When Hg replacing In in InGaAlP$_{3}$ (No. 156) (1 in 4) is calculated with PW91 (remark: doubtful), the total spin moment m$_{s}$ of the cell is 0.091 μ_B and the highest spin moment of any atom is 0.010 μ_B.
We ran DFT-PBE on a (110) film of IrCuAl2 (about 8 Å thick, with Ti for the outermost Al) and found that its work function is 4.20 eV.
We ran PBE+D3(BJ) on Bi replacing Te in ordered GaTe$_{0.5}$Se$_{0.5}$ (No. 187) (1 in 8) (remark: doubtful) and found that its total spin moment m$_{s}$ of the cell is 0.446 μ_B and its highest spin moment of any atom is 0.074 μ_B.
We ran DFT-PBEsol on the (11$\bar{2}$0) surface of magnesium germanium nitride (No. 156) (8.0 Å film) and found that its surface energy σ is 1.21 J m⁻².
We ran optB88-vdW on the (100) surface of SnCd$_{2}$F$_{6}$ (No. 139) (4.0 Å film) and found that its ionization potential is 6.36 eV.
We ran DFT-r2SCAN on Ga3Al2InN6 (P31m) and found that its relative permittivity ε$_{r}$ (electronic contribution, averaged over directions) is 5.242, its n$_{avg}$ (long-wavelength limit, mean over directions) is 2.290 and its Δn (n$_{e}$ − n$_{o}$) is 0.026.
We ran DFT-PBEsol on Cu2CdSnS4 (Fmm2) and found that its a-axis lattice constant is 7.834 Å, its length of lattice vector b is 7.837 Å, its lattice constant c is 10.82 Å, its ρ$_{calc}$ is 4.865 g/cm3, its mean nearest-neighbor separation is 2.335 Å and its mean separation ⟨d⟩ between sulfur and its 4 closest neighbors is 2.385 Å. Experiment gives Cu2CdSnS4 (tetragonal, I-42m) a density of 4.75 g/cm³.
When FeB-type TiSi (Pnma) is calculated with DFT (LDA) (remark: doubtful: it includes the strain energy of another functional's geometry), the ΔE$_{f}$ is -0.85 eV atom⁻¹. As measured, it has a formation enthalpy of -39.2 kcal/mol, or -0.85 eV/atom (298 K).